Simulation summary

formula; space group; system; theory; remark; result
Zr4S4SeTe3; No. 8; -; PW91; -; DOS near E_F (about ±0.4 eV) 0.198 states/eV per atom
MoTaN2; No. 187; -; DFT (PBEsol); -; DOS near E_F (about ±0.4 eV) 0.417 states/eV per atom
SnPdCuAg; No. 31; -; AM05; -; DOS near E_F (about ±0.4 eV) 0.356 states/eV per atom
Al2B2N2AsP; No. 187; 1 + 1 superlattice; DFT (LDA); doubtful: it includes the strain energy of another functional's geometry; heat of formation -0.44 eV atom⁻¹